DFT results

At the HSE06+D3 level, TlIn2O3(OH)3 (Pnma) shows a volume of 10.6 Å³ per atom.
At the r²SCAN level, InTaO3 (Pm-3m) shows a shear modulus of 103 GPa and a Young's modulus of 264 GPa.
According to r²SCAN, cubic Y₂O₃ (Ia3̄) (nonmagnetic calculation) has a calculated band gap of 4.67 eV. Experiment gives Y2O3 (cubic, Ia-3) a band gap of 5.6 eV.
At the r2SCAN+rVV10 level, the gallium aluminum antimonide Ga₂Al₃Sb₅ (Imm2) shows a volume of 28.9 Å³ per atom.
At the r2SCAN+rVV10 level, the titanium tin oxide TiSn₆O₈ (I4̄) (remark: with spin-orbit coupling) shows an energy above competing phases of 85 meV/atom.
According to r²SCAN, the nickel zirconium telluride NiZr₇Te₁₄ (P3) has a bulk modulus of 21 GPa.
According to r²SCAN, Zr₂ON₂ (Ibca) has a magnetic moment of 0.00 μB per atom.
At the r²SCAN level, the (401) surface of titanium oxide Ti₅O₇ (C2/m) shows a work function of 2.75 eV.